PBEsol run on K2MoO2S2 (C2/c), Sb atom occupying a S lattice site, on 1 of 8 sublattice sites (remark: doubtful) finished: net spin moment of the cell = 0.500 μB, largest spin moment on one atom = 0.090 μB
vdW-DF-cx run on kieserite-type CoH2O5S, N atom occupying an O lattice site (next to 1 H and 1 S), 10% N doping (remark: doubtful: the moment doesn't fit the electron count, so bands are partly filled on this k-mesh) finished: net spin moment of the cell = 6.837 μB, largest spin moment on one atom = 2.706 μB
r2SCAN run on Cd2MgS3 (P3m1), Bi atom occupying a S lattice site (site 1 of 6), on 1 of 18 sublattice sites finished: net spin moment of the cell = 1 μB, largest spin moment on one atom = 0.342 μB
r2SCAN run on CaCoO8S2 (C2/m), neutral O vacancy defect (site 2 of 3), simulation box of 36 atoms finished: net spin moment of the cell = 9 μB, largest spin moment on one atom = 2.653 μB